In-Zn-O in the amorphous phase (In:Zn at. ratio 1:3), Zn atom (bonded to 5 O; 2.73 Å from the defect) at an O vacancy with one H 2.2 Å away (charge -1; as H on metal; the missing O was bonded to 1 In and 3 Zn; the metals nearest to the vacant site are Zn at 1.6 Å, In at 1.9 Å, Zn at 2.1 Å, Zn at 2.2 Å and Zn at 3.2 Å) by HSE06 on r2SCAN geometries (remark: such values missed their lab check; a learned potential made the glass; the structure isn't a minimum in HSE06; it may ionize in a larger cell; metals trap two of the electrons, and in HSE06 such forms are almost never as stable as charge +1) → quadrupole coupling C_Q of ⁶⁷Zn 12.2 MHz
In-Zn-O in the amorphous phase (In:Zn at. ratio 1:5), Zn atom (bonded to 6 O; to 5 O without the defect; 2.76 Å from the defect) at interstitial H (charge -1; as a hydroxyl; nearest metals Zn at 2.4 Å, Zn at 2.5 Å, Zn at 2.7 Å, Zn at 2.8 Å and Zn at 2.8 Å) by HSE06 on r2SCAN geometries (remark: such values missed their lab check; a learned potential made the glass; it may ionize in a larger cell; metals trap two of the electrons, and in HSE06 such forms are almost never as stable as charge +1) → quadrupole coupling C_Q of ⁶⁷Zn -6.9 MHz
amorphous Ga-Zn oxide (Ga:Zn = 1:2), Zn atom (bonded to 4 O; 3.02 Å from the defect) at interstitial H (charge +1; as a hydroxyl; nearest metals Zn at 2.2 Å, Ga at 2.5 Å, Zn at 2.5 Å, Zn at 2.9 Å and Ga at 3.0 Å) by r²SCAN (remark: such values missed their lab check; a learned potential made the glass) → quadrupole coupling C_Q of ⁶⁷Zn -19.1 MHz, field-gradient asymmetry η 0.56
Ga-Zn-O in the amorphous phase (Ga:Zn at. ratio 1:5), Zn atom (bonded to 4 O at 1.94 to 2.04 Å), defect-free, quenched sample 4 by r2SCAN with semicore states (remark: such values missed their lab check; a learned potential made the glass) → quadrupole coupling C_Q of ⁶⁷Zn 24.8 MHz
amorphous oxide with a metal composition of In:Ga:Zn = 1:3:6, Zn atom (neighbours O at 1.93, 2.00 and 2.01 Å; H at 1.64 Å; nearest metal Zn at 2.93 Å; 1.64 Å from the defect) at an O vacancy holding one H (charge +1; as H on metal; the missing O was bonded to 4 Zn; nearest metals Zn at 1.8 Å, Zn at 2.1 Å, Zn at 2.7 Å, Zn at 2.8 Å and Ga at 3.5 Å) by HSE06 on r2SCAN geometries (remark: such values missed their lab check; a learned potential made the glass) → quadrupole coupling C_Q of ⁶⁷Zn -14.3 MHz, field-gradient asymmetry η 0.34
Ga-Zn-O in the amorphous phase (Ga:Zn at. ratio 1:1), Zn atom (bonded to 4 O; 3.40 Å from the defect) at an O vacancy holding one H (charge -1; as H on metal; the missing O was bonded to 2 Ga and 1 Zn; nearest metals Ga at 1.2 Å, Ga at 1.7 Å, Zn at 2.7 Å, Ga at 3.5 Å and Zn at 3.6 Å) by HSE06 on r2SCAN geometries (remark: such values missed their lab check; a learned potential made the glass; metals trap two of the electrons) → quadrupole coupling C_Q of ⁶⁷Zn 23.7 MHz
amorphous oxide with a metal composition of In:Ga:Zn = 2:1:3, Zn atom (bonded to 4 O; 3.86 Å from the defect) at an O vacancy (charge +2; the missing O was bonded to 2 In and 2 Zn; nearest metals Zn at 1.8 Å, In at 2.6 Å, Zn at 2.6 Å, In at 2.7 Å and In at 3.4 Å) by r²SCAN (remark: such values missed their lab check; a learned potential made the glass; includes a lasting rearrangement of the glass) → quadrupole coupling C_Q of ⁶⁷Zn 23.1 MHz, field-gradient asymmetry η 0.28
amorphous oxide with a metal composition of In:Ga:Zn = 1:4:1, Zn atom (neighbours O at 1.94, 2.01 and 2.03 Å; H at 1.62 Å; nearest metal Ga at 2.92 Å; 1.57 Å from the defect) at an O vacancy holding one H (charge +1; as H on metal; the missing O was bonded to 2 Ga and 1 Zn; nearest metals Zn at 1.6 Å, Ga at 1.7 Å, Ga at 3.1 Å, Ga at 3.1 Å and Ga at 3.3 Å) by LAK on r2SCAN geometries (remark: such values missed their lab check; a learned potential made the glass) → quadrupole coupling C_Q of ⁶⁷Zn 19.9 MHz, field-gradient asymmetry η 0.40
amorphous Ga-Zn oxide (Ga:Zn = 2:1), Zn atom (bonded to 5 O; 2.59 Å from the defect) at interstitial H (charge +1; as a hydroxyl; nearest metals Ga at 2.3 Å, Zn at 2.4 Å, Ga at 2.5 Å, Ga at 2.5 Å and Zn at 2.6 Å) by LAK on r2SCAN geometries (remark: such values missed their lab check; a learned potential made the glass) → quadrupole coupling C_Q of ⁶⁷Zn 26.7 MHz
In-Zn-O in the amorphous phase (In:Zn at. ratio 1:2), Zn atom (bonded to 5 O; 3.44 Å from the defect) at interstitial H (charge +1; as a hydroxyl; nearest metals Zn at 2.5 Å, Zn at 2.6 Å, Zn at 2.6 Å, Zn at 2.7 Å and Zn at 2.9 Å) by HSE06 on r2SCAN geometries (remark: such values missed their lab check; a learned potential made the glass) → quadrupole coupling C_Q of ⁶⁷Zn -12.0 MHz
low-density a-InGaZnO4 model with ρ = 5.53 g·cm⁻³, Zn atom (bonded to 4 O; 3.29 Å from the defect) at an O vacancy with one H 2.7 Å away (charge -1; as H on metal; the missing O was bonded to 1 Ga and 2 Zn; the metals nearest to the vacant site are Ga at 1.4 Å, Zn at 1.8 Å, Ga at 2.9 Å, Zn at 3.4 Å and Ga at 3.7 Å) by r²SCAN (remark: such values missed their lab check; a learned potential made the glass; metals trap two of the electrons, and in HSE06 such forms are almost never as stable as charge +1) → quadrupole coupling C_Q of ⁶⁷Zn 28.8 MHz, field-gradient asymmetry η 0.73